At the DD-PBE0 on HSE06 geometries level, Be on Si's site next to N on C's site in 4H-SiC in P63mc (4H polytype, charge 0, spin 1/2, on the hexagonal site of C and the hexagonal site of Si, about Cs symmetry, nucleus: Si with 4 C at 1.86 to 1.91 Å, 1.86 Å from the atom with the most spin, mean of 2 alike) (remark: the isotropic part lacks core polarization) shows a Si-29 contact hyperfine constant of 22.3 MHz and a b(²⁹Si) (A∥ = a + 2b) of -1.21 MHz.
According to HSE06 hybrid DFT, a pair made of a tellurium substitutional and an oxygen interstitial defect in diamond cubic Si (charge +1, spin 1/2, about Cs symmetry, nucleus: Si with 4 Si at 2.35 to 2.36 Å, 5.75 Å from the atom with the most spin, mean of 2 alike, the higher in isotropic coupling's size of 2 such) (remark: probably depends on the cell's size; the isotropic part lacks core polarization) has a Si-29 contact hyperfine constant of -22.4 MHz and a b(²⁹Si) (A∥ = a + 2b) of -0.39 MHz.